r²SCAN gives ordered Mg₀.₂₅Hg₀.₇₅S (space group R3m) a calculated minimum direct band gap of 0.347 eV. OFR2 gives YSc₅AlN₇ (space group R3m) a calculated minimum direct band gap of 1.117 eV. HSE06@PBE gives ordered H₃In₀.₅Ga₀.₅NF₃ (space group Cm) ((001) in-plane biaxial strain of -2%) a calculated minimum direct band gap of 6.807 eV. r²SCAN gives Rb₂AsGeH (space group P2₁/m) (at the lattice parameters of Rb₂AsSnH) (remark: doubtful: the gap is so narrow that the bands may be crossed or inverted) a calculated minimum direct band gap of 0.122 eV. TASK gives bismuthinite (Bi2S3) (space group Pnma) (-3% uniaxial strain along [001]) a calculated minimum direct band gap of 2.198 eV. Experimentally, Bi2S3 (Pnma) has a smallest direct gap of 1.7 eV (electrodeposited film). B3LYP predicts that Li₃Y₃Pd₂PtSi₃ (space group Imm2) has a calculated minimum direct band gap of 1.570 eV. r²SCAN predicts that PbCd3SeTe3 (space group Pmm2) (+1% biaxial strain in the (001) plane, other dimensions held) has a calculated minimum direct band gap of 1.834 eV. HSE gives SiSe₂ (space group P2₁/c) (-2% uniaxial deformation along [010]) a calculated minimum direct band gap of 3.237 eV, an E(ε) − E(0) of 0.589 meV atom⁻¹ and a σ (uniaxial, tension positive) of -0.359 GPa. HSE gives Ga₂AlAs₂Sb (space group P3m1) a calculated minimum direct band gap of 0.308 eV and a m_h* (harmonic average over directions) of 0.185 m₀. HSE gives Cu2ZnSnS4 (space group Pmn21) (+2.4% biaxial strain in the (010) plane, other dimensions held) a calculated minimum direct band gap of 1.280 eV, an E(ε) − E(0) of 10.91 meV atom⁻¹ and an average in-plane stress (tensile positive) of 3.513 GPa. r2SCAN0 predicts that chalcopyrite CuInTe₂ ((001) in-plane biaxial strain of -1%) has a calculated minimum direct band gap of 1.838 eV. As measured, unstrained CuInTe2 (chalcopyrite, I-42d) has a band gap of 0.96 eV (300 K). r2SCANh gives Mg₃Al₃Si₂TaO₁₄ (space group P321) a calculated minimum direct band gap of 6.033 eV. LAK predicts that elpasolite Cs₂KGaF₆ (+1% uniaxial deformation along [001]) has a calculated minimum direct band gap of 7.062 eV. DD-r2SCANH predicts that Ge₂H₆O₂S (space group Cmcm) has a calculated minimum direct band gap of 6.104 eV. TASK predicts that C₁₆H₈N₂ (space group P1̄) has a calculated minimum direct band gap of 1.945 eV. GW (G0W0@r2SCAN) gives PbH₄ (space group C2/c) (at a pressure of 1 GPa) a calculated minimum direct band gap of 6.310 eV.